Calculated properties

According to DD-r2SCAN, the complex formed by a Sc substitutional on Hf and the O vacancy in hafnium zirconate in Pc (O site, 2 Hf + 1 Zr neighbours at a mean 2.11 Å, net moment 1 μB at charge 0 and 0 μB at charge -1, metastable form at charge -1) (remark: the host also self-traps holes; such values missed their lab check) has an emission bandwidth at 0 K for hole capture by a center of charge -1 of 0.50 eV.
According to r²SCAN, the complex formed by an Al substitutional on Ga and the Ga vacancy in alpha-gallium mononitride (total magnetic moment 3 μB for q = 0 and 2 μB for q = -1) (remark: the spin is unsure; such values missed their lab check) has a PL band width W(0 K) for electron capture by the 0 state of 0.31 eV and an emission bandwidth at 0 K for hole capture by a center of charge -1 of 0.34 eV.
According to r²SCAN, a P substitutional on Al in 2H-aluminium nitride (total magnetic moment 1 μB for q = -1 and 0 μB for q = -2) (remark: one charge is never the lowest (negative U); such values missed their lab check) has an emission bandwidth at 0 K for hole capture by a center of charge -2 of 0.53 eV.
At the DD-r2SCAN level, a Fe substitutional on Hf in hafnon (hafnium(IV) silicate) (total magnetic moment 5 μB for q = -1 and 4 μB for q = -2) (remark: such values missed their lab check) shows a PL band width W(0 K) for electron capture by the -1 state of 0.58 eV and an emission bandwidth at 0 K for hole capture by a center of charge -2 of 0.58 eV.